At the HSE06 hybrid DFT level, a nitrogen atom occupying a boron lattice site (N_B) (site 1 of 3) in Ta3W3B4 (Cm) (site fraction 1/12) shows a substitution energy of 2.5 eV.
According to DFT (PBEsol), a gallium atom occupying a zinc lattice site (Ga_Zn) in SrPtZn (P6_3/mmc) (site fraction 1/8) (remark: doubtful) has a substitution energy of -0.4 eV.
At the optPBE-vdW level, a tungsten atom occupying a titanium lattice site (W_Ti) in Ti2ZnN (P6_3/mmc) (site fraction 1/16) shows a substitution energy of 1.9 eV.
According to AM05, a silicon atom occupying a carbon lattice site (Si_C) (site 4 of 4) in Ta7NbC8 (P2/m) (site fraction 1/16) (remark: doubtful: it includes the strain energy of another functional's geometry) has a substitution energy of 3.6 eV.
At the DFT-LDA level, a cobalt atom occupying a carbon lattice site (Co_C) in SiC2N4 (Pn-3m) (site fraction 1/16) (remark: doubtful: it includes the strain energy of another functional's geometry) shows a substitution energy of 3.8 eV.
According to HSE06 hybrid DFT, an arsenic atom occupying a selenium lattice site (As_Se) (next to 2 Ge and 1 Sn) in a sheet of SnGeSe2 (site fraction 1/16) has a substitution energy of 1.6 eV.
According to DFT (PBEsol), Ti substituting for Ru (site 1 of 3) in Ru2Ge3 (P-4c2) (1 in 16) (remark: doubtful) has a substitution energy of 1.4 eV.
According to r2SCAN meta-GGA, a zirconium atom occupying a titanium lattice site (Zr_Ti) in TiW2 (Fd-3m) (site fraction 1/8) has a substitution energy of -0.5 eV.
At the MACE-MPA-0 (machine-learned potential) level, Se substituting for As (site 5 of 6) in Ga4PAs3 (Pm) (1 in 12) shows a substitution energy of -0.1 eV.
At the r2SCAN meta-GGA level, a lithium atom occupying a nickel lattice site (Li_Ni) in Sc4Ni2ZnGa (R-3m) (site fraction 1/8) shows a substitution energy of 0.7 eV.
At the BLYP level, a copper atom occupying a calcium lattice site (Cu_Ca) (site 3 of 3) in breyite (CaSiO3) (site fraction 1/6) (remark: doubtful: it includes the strain energy of another functional's geometry) shows a substitution energy of 7.0 eV.
According to MACE-MPA-0 (machine-learned potential), Sn substituting for Si in LaRhSi (P213) (1 in 8) has a substitution energy of 0.9 eV.
According to PET-OMat-S (machine-learned potential), I substituting for Te (next to 2 Cd and 2 Mg) in Mg3CdTe4 (P-4m2) (1 in 16) has a substitution energy of 0.4 eV.
At the DFT (PBEsol) level, a zinc atom occupying an indium lattice site (Zn_In) (site 2 of 2) in Y12In3Al (P4/mmm) (site fraction 1/6) shows a substitution energy of 1.2 eV.
At the PET-OMat-S (machine-learned potential) level, Ti substituting for Hf in YHfIr2 (P4/mmm) (1 in 8) shows a substitution energy of 0.5 eV.
According to PET-OMAD-S (machine-learned potential), Al substituting for Si (site 3 of 5) in Sn3Si5Ge8 (Pm) (1 in 10) has a substitution energy of -0.1 eV.